At the r2SCAN-D4/SMD//B3LYP-D4 level, the aqueous cleavage of the Hf-N bond of Hf(OH)3-NH2 (a cluster model of the oxidised surface of a nitride of Hf) by HF with H3O⁺ (3 further explicit waters, etchant at 1 mol/L, its parts already together, a path on which the metal first binds the new group) (remark: this method missed its lab check; the change with temperature is unreliable; the metal has fewer neighbors than in many solids, so may react far more easily than its film; the metal may hold too few waters; ωB97M-V's barriers on metals are below measured ones) shows a log10 of the reaction rate per bond in 1/s from the Eyring equation at 80 °C with the preassociated etchant complex at 1 M of 6.8.
At the r2SCAN-D4/SMD//B3LYP-D4 level, the aqueous reaction GeF3-OSi(OH)3 + HCl (Ge–O cleavage, Ge silicate cluster model) (associative reaction path, 1 M etchant as a preformed complex, 3 added explicit waters) (remark: this method missed its lab check; no saddle was found, so a constrained structure stands in for it) shows a Gibbs free energy change at 25 °C from the separated reactants to transition state 1 (Ge-Cl bond-forming step) of 16.0 kJ/mol.
At the GGA-PBEsol level, a single tungsten adatom on tungsten (110) with molybdenum on a quarter of the top-layer lattice sites (remark: the same calculation in r2SCAN+rVV10 missed its lab check on metal adatoms; the added element's arrangement is assumed) shows an energy change on adsorbing an isolated atom on the surface (negative if bound) of -7.610 eV.
At the r2SCAN on HSE06 geometries level, a Hf_{La}-V_{La} pair in hexagonal lanthanum oxide in P-3m1 (charge +1, spin 1/2, about C1 symmetry, nucleus: La with 8 O at 2.29 to 2.95 Å, 2.79 Å from the atom with the most spin) (remark: a lower, rearranged state exists) shows a Voronoi spin population of the atom of -0.001 electrons.
According to harmonic transition-state theory on rev-vdW-DF2, CH3CH2OH* decomposition to CH2CH2OH* and H* on the (111) face of iridium carrying 3.1 acetylacetonate groups per square nanometer (1.61 nm² cell, acac: acetylacetonate) (remark: this method missed its lab check on clean surfaces' barriers; the layer has a lower arrangement that the search missed; the layer rearranges into a higher form than its reference, and a lower one may exist; the search may have missed a lower arrangement of the layer) has a log10 of the forward rate coefficient in s⁻¹ at 200 °C of 1.6, a log10 of the forward rate coefficient in s⁻¹ at 300 °C of 3.4, a log10 of the forward rate coefficient in s⁻¹ at 400 °C of 4.7 and a log10(reaction probability per collision from the gas) at 300 °C, site blocking by the layer ignored of -10.9.
According to HSE, an O vacancy with added N near the interface of amorphous Al2O3 on amorphous InGaZnO4 (0.2 Å into the amorphous InGaZnO4 from interface 1) (remark: one site in one model; the glass itself may hold the carrier; the defect moves or rebonds away from this site; includes a wider rearrangement of the stack; its depth differs with its charge; this method missed its lab check) has a +5/+4 CTL referenced to the VBM of amorphous InGaZnO4 of 1.93 eV, a +5/0 CTL referenced to the VBM of amorphous InGaZnO4 of 2.27 eV and a +4/-1 CTL referenced to the VBM of amorphous InGaZnO4 of 2.33 eV.
According to r²SCAN, an O_{P}-Si_{In} pair in zinc-blende indium phosphide (charge 0, Cs symmetry, local vibrational mode: the 8th highest of 8, in a phonon gap) has a fractional contribution of the defect's silicon atom to the kinetic energy of the mode of 0.27, a kinetic energy fraction of the mode localized on a P neighbor at 2.40 Å from the defect Si of 0.26, a fractional contribution of the defect's oxygen atom to the kinetic energy of the mode of 0.16, a squared amplitude of the normalised mass-weighted eigenvector on one In atom at a distance of 2.27 Å from the defect O of 0.06, a higher of the kinetic energy distribution (KED) fractions for the 2 phosphorus atoms 2.30 Å from the defect's silicon of 0.04 and a lower of the kinetic energy distribution (KED) fractions for the 2 phosphorus atoms 2.30 Å from the defect's silicon of 0.04.
According to DD-RSH-CAM, the point defect Ba_{In} in InAl3As4 in P-43m (chemically ordered alloy) has a shortest Ba–As bond length, q = +2 of 3.02 angstrom, a Δr(Ba) from the lattice site, q = +2 of 0.90 angstrom, a shortest Ba–As bond length, q = +1 of 2.92 angstrom, a Δr(Ba) from the lattice site, q = +1 of 0.87 angstrom, a shortest Ba–As bond length, q = 0 of 2.92 angstrom and a Δr(Ba) from the lattice site, q = 0 of 0.73 angstrom.
According to rev-vdW-DF2, the reaction CH3CCH* → CH3CC* + H* on Si/Ti-terminated Ti5Si3(0001) (remark: this method missed its lab check; the program warned about an electronic state) has an intrinsic activation energy of the surface step, from the adsorbed reactant of 1.16 eV and a transition-state energy relative to the gas-phase reactant of -3.16 eV.
According to PBEsol ΔSCF on HSE06 geometries, a Hf atom (bonded to 7 O at 2.02 to 2.31 Å; 6.5 Å from the defect's centre; 4.1 Å into the monoclinic HfO2 from the interface) at interstitial H (charge +1; 0.2 Å into the monoclinic HfO2 from the interface) in a stack of monoclinic-phase (001) HfO2 on top of a-SiO2 (remark: atoms' shifts narrowly missed their lab check; one small model of the interface; the frozen core made Hf's shifts 21% too large in test molecules) has a Hf 4f chemical shift relative to the same atom in the absence of the defect of 0.18 eV, an initial-state contribution to the Hf 4f core-level shift relative to the same atom without the defect of 0.19 eV and a final-state relaxation contribution to the Hf 4f BE shift vs. the same atom with no defect of -0.01 eV.
According to GGA-PBEsol, a 3-atom Mn cluster on Mo(110), with half a layer of O in threefold hollows (2×1) (lowest form found, including any reaction with the surface) (remark: the same calculation in r2SCAN+rVV10 missed its lab check; it reacts with the surface, and a lower structure may well be missing) has an energy released per atom when isolated adatoms aggregate into the cluster (positive if exothermic) of 0.87 eV and a binding energy per atom relative to free atoms (positive = bound) of 3.83 eV.
According to HSE, a threefold-coordinated Ga atom with one dangling bond and three As neighbours, near the interface between Al2O3 and In0.5Ga0.5As(110) (1.2 Å into the In0.5Ga0.5As from interface 1, the upper (110) face of In0.5Ga0.5As against Al2O3, total charge +1, reaction: Ga-H + H on an anion → bare Ga + H2) (remark: one path at one site in one model; an end point may not be fully relaxed; the products have a lower arrangement; not checked against measurements) has an ETS − EFS of 0.21 eV and an EFS − EIS of 1.07 eV.
According to DFT-LDA, MoSSe bilayer on the AbA BcB-to-AbA CaC sliding path, upper layer S-Mo-Se and lower layer Se-Mo-S (bottom to top) (biaxial strain of +4%, stacking sequence read from the bottom up, capital letters denote anions) (remark: not checked against measurements; rough, as the gap is nearly or fully closed) has a change in the electrostatic potential step (top vacuum minus bottom vacuum) of 226.2 mV, a magnitude of ΔP_2D/2 on switching (out-of-plane dipole per unit area) of 1.001 pC/m, a barrier height along the sliding path of 23.54 meV per unit cell, a sliding energy barrier per unit area of 2.483 meV Å⁻² and a critical shear stress for interlayer sliding of 664 MPa.
According to r2SCAN+rVV10//rev-vdW-DF2, atomic I adsorbed on Rh(111) precovered with 1.3 hfac per nm² (1.57 nm² cell, hfac: hexafluoroacetylacetonate) (remark: the same calculation in rev-vdW-DF2 missed its lab check on clean surfaces; the slab's lower magnetic state isn't used; the clean surface's cell may differ in width) has a change in adsorption energy relative to the clean surface (positive = weaker binding) of -0.07 eV.
According to DD-PBE0 on HSE06 geometries, Al on Ga's site next to Ca on Ga's site in wurtzite GaN in P63mc (charge 0, spin 1/2, about C1 symmetry, nucleus: N with 4 Ga at 1.92 to 1.96 Å, 2.89 Å from the atom with the most spin) has a ¹⁴N Fermi contact hyperfine constant of 3.39 MHz, a ¹⁴N anisotropic hyperfine constant b (A∥ = a + 2b) of 3.70 MHz, a ¹⁴N nuclear quadrupole coupling constant of 0.30 MHz and a Voronoi spin population of the atom of 0.066 electrons.
According to PBEsol ΔSCF on r2SCAN+rVV10 geometries, a C atom (bonded to 3 H and O; C-O 1.43 Å; one of 3 alike) of intact adsorbed Ti(OMe)4 on hydroxylated (-111) surface of monoclinic HfO2 with 2.3 terminal and 2.3 bridging OH groups per nm² (areal coverage of 0.76 per square nanometer) (remark: its lab check passed, but had no case like this; a bond of the surface opens) has a C 1s binding energy (referenced to the vacuum level of the adsorbate-free surface, calibrated to one measured line) of 291.71 eV.